{"formula": "GeF3(NMe2), 200 °C", "xc": "B3LYP-D3(BJ) saddle energies with OrbMol vibrations in transition-state theory and a hole-coating simulation", "log₁₀ of the exposure P·t required to coat the hole, in Pa·s": 3.39, "log10 fractional coverage, slower-reacting surface": -0.36}
{"formula": "SnEt3(NEt2), 300 °C", "xc": "B3LYP-D3(BJ) saddle energies with OrbMol vibrations in transition-state theory and a hole-coating simulation", "log₁₀ of the exposure P·t required to coat the hole, in Pa·s": 1.57}
{"formula": "GeMe2(SMe)(OMe), 200 °C", "xc": "B3LYP-D3(BJ) saddle energies with OrbMol vibrations in transition-state theory and a hole-coating simulation", "log₁₀ of the exposure P·t required to coat the hole, in Pa·s": 8.38}
{"formula": "GeHMe2(NEt2), 120 °C", "xc": "B3LYP-D3(BJ) saddle energies with OrbMol vibrations in transition-state theory and a hole-coating simulation", "log₁₀ of the exposure P·t required to coat the hole, in Pa·s": 2.31}